Relaxed structures from a DFT study of the reaction C2* → 2 C* on Al/Co-terminated CoAl(110) precovered with 3.3 I per nm²

They can include metastable forms and reference structures, such as a clean host or a free molecule. Learned potentials proposed many of the starting structures, and made any amorphous part.

A slab (Al32Co32I3), relaxed in rev-vdW-DF2 with the first 32 atoms held:
67
Lattice="9.8332 0 0 -3.2777 9.2708 0 0 0 22.5" pbc="T T F"
Al 0 0 6
Co 2.458 0 6
Al 4.917 0 6
Co 7.375 0 6
Co -0.819 2.318 6
Al 1.639 2.318 6
Co 4.097 2.318 6
Al 6.555 2.318 6
Al -1.639 4.635 6
Co 0.819 4.635 6
Al 3.278 4.635 6
Co 5.736 4.635 6
Co -2.458 6.953 6
Al 0 6.953 6
Co 2.458 6.953 6
Al 4.917 6.953 6
Co 0.819 1.159 8.007
Al 3.278 1.159 8.007
Co 5.736 1.159 8.007
Al 8.194 1.159 8.007
Al 0 3.477 8.007
Co 2.458 3.477 8.007
Al 4.917 3.477 8.007
Co 7.375 3.477 8.007
Co -0.819 5.794 8.007
Al 1.639 5.794 8.007
Co 4.097 5.794 8.007
Al 6.555 5.794 8.007
Al -1.639 8.112 8.007
Co 0.819 8.112 8.007
Al 3.278 8.112 8.007
Co 5.736 8.112 8.007
Co 2.457 0.001 10.004
Al 4.918 0.001 10.023
Co -0.811 2.312 9.995
Al 1.639 2.317 10.016
Co 4.089 2.324 9.995
Al 6.555 2.318 9.987
Co 0.821 4.634 10.004
Co 5.728 4.641 9.995
Al 8.193 4.634 10.023
Al 0 6.953 10.013
Co 2.46 6.952 10.004
Al 4.917 6.953 10.016
Co 7.373 6.954 10.004
Co 4.106 9.265 9.995
Al 9.824 0.006 10.051
Al 3.287 4.629 10.051
Co 5.777 1.216 11.923
Co 7.334 3.419 11.923
Co 0.859 1.216 12
Co 2.42 3.417 12
Al 1.713 5.742 12.049
Co -0.784 5.844 11.992
Co 4.139 5.851 12
Co 0.784 8.061 11.992
Co 5.694 8.056 12
Al -1.713 8.164 12.049
Al 3.363 1.114 12.061
Al 8.216 1.143 12.128
Al -0.085 3.52 12.062
Al 4.895 3.492 12.128
Al 6.625 5.729 12.062
Al 3.208 8.177 12.061
I 1.639 2.317 14.246
I -0.001 6.953 14.221
I 4.916 6.953 14.246
